First-principles data

Within rVV10, graphite (carbon) in P63/mmc is found to have an a-axis length of 2.471 Å, a c lattice constant of 6.723 Å, a calculated density of 2.244 g/cc, an average nearest-neighbor distance of 1.427 Å and an average interlayer distance d of 3.361 Å. Experimentally, C (P63/mmc) has a = 2.461, c = 6.707 Å (graphite (A9)) and a density of 2.2 g/cm³ (graphite, single crystal).

Within MACE-MPA-0 (machine-learned potential), rhombohedral Ga5P3As2 in R3m is found to have a G_Hill of 40.20 GPa, a Hill Young's modulus EH of 102.5 GPa, a C11 of 134.9 GPa, a C12 of 49.44 GPa, a C13 of 42.14 GPa and a C33 of 143.7 GPa.